We ran HSE06 on r²SCAN geometries on a Ga atom (bonded to 4 O; 2.95 Å from the defect) at an O vacancy holding two H (charge +2; as one H on metal and a hydroxyl; the missing O was bonded to 2 In and 1 Zn; nearest metals In at 2.1 Å, Zn at 2.1 Å, In at 2.2 Å, Ga at 2.9 Å and Zn at 3.4 Å) in amorphous InGaZnO4 (cooled at 3 K/ps) (remark: such values missed their lab check; a learned potential made the glass) and found that its nuclear quadrupole coupling constant C_Q of ⁷¹Ga is 17.3 MHz. When a Ga atom (bonded to 4 O; to 5 O without the defect; 1.97 Å from the defect) at an O vacancy (charge +2; the missing O was bonded to 3 Ga; nearest metals Ga at 1.7 Å, Ga at 2.0 Å, Ga at 2.0 Å, Ga at 3.0 Å and Ga at 3.5 Å) in Ga2O3 in the amorphous phase is calculated with LAK on r²SCAN geometries (remark: such values missed their lab check; a learned potential made the glass; includes a lasting rearrangement of the glass), the nuclear quadrupole coupling constant C_Q of ⁷¹Ga is -8.1 MHz.